Compound, Symmetry, Theory, Result
CrNb9, #123, BEEF-vdW, N(E) within ~0.2 eV of EF 1.466 states/eV per atom
BaAuCu2, #166, HSE06, frequency of the lowest Γ-point optical mode (negative values denote imaginary frequencies) 39.71 cm-1
Sr2HfMoO6, Fm-3m, LDA, E_f -3.37 eV atom⁻¹
NaSrHfBiO6, #216, HSE06, calculated Eg 3.31 eV